Within RPBE//rev-vdW-DF2, surface-bound SiH on the (110) facet of molybdenum (1.12 nm² cell) (remark: the surface itself rearranges) is found to have a mean energy of formation per adsorbate from SiH4(g) and H2(g) at 15.2 per nm² of -0.51 eV.